| formula | space group | theory | bulk modulus K [GPa] |
|---|---|---|---|
| GaAl3N4 | R3m | PBEsol | 199 |
| RuPdAs | F-43m, no. 216 | PET-OMat-S (machine-learned potential) | 173 |